Computed values

Crystal  Space group  experiment  Method  Remark  Static dielectric constant κ
CaAuF5  P-1  -  DFT-r2SCAN  -  6.4
Ag2 F6 Zr1  P4_2/mnm  -  DFT-r2SCAN  has imaginary modes  7.9
La2 Mn1 O6 Zn1  C2/m  -  r²SCAN+U and HSE06  -  26.7
Ba1 Bi3 Fe3 O12 Ti1  R3  Bi0.75Ba0.25Fe0.75Ti0.25O3 (alloy): static permittivity = 557 (ceramic, doped with 0.1 wt% MnO2)  r²SCAN+U and HSE06  -  43.1
La1 Ni1 O6 Te1  C2  -  r²SCAN+U and HSE06  -  15.2
layered LiCoO2  R-3m  -  r²SCAN+U  -  12.3
Fe1 O6 Sn1 W1  C2/c  -  r²SCAN+U and HSE06  -  23.5
Cu2 O11 Ta4  C2/c  -  DFT-r2SCAN  -  63.1
As1 Ca2 N1 Zn1  P2_1/m  -  DFT-r2SCAN  -  16.7
spinel Co3Se4  Fd-3m  -  r²SCAN and HSE06  -  14.7
B3 Ca4 Na1 O9  Ama2  -  DFT-r2SCAN  -  15.1
NdSeF  P4/nmm  -  DFT-r2SCAN  -  15.7
cesium yttrium pyrophosphate  P2_1/c  -  DFT-r2SCAN  -  7.0
gallium antimonate  Cmmm  -  DFT-r2SCAN  -  12.1
Cu2MgO3  Pmmn  -  PBEsol+U  -  14.1
Ba1 Bi4 Mg5  P-3m1  -  r²SCAN and r²SCAN+rVV10  -  23.5
Mn2 Ni1 O12 P3  C2  -  r²SCAN+U and HSE06  -  8.9
Cs2BeF4  Pnma  -  DFT-r2SCAN  -  6.7
Cr1 La1 S3  Pnma  -  r²SCAN and PBEsol+U  -  21.1
Ag2InGaTe4  I-4  -  r²SCAN and r²SCAN+rVV10  -  12.1
ZnNi2IrO6  R3  -  r²SCAN+U and HSE06  -  22.1
calcium hydride bromide  P4/nmm  -  r²SCAN and r²SCAN+rVV10  -  8.0
Ba2 Mn1 Se3  Pnma  -  r²SCAN+rVV10 and HSE06  -  11.1
BaLa2Fe2O7  I4/mmm  -  r²SCAN+U and HSE06  -  33.9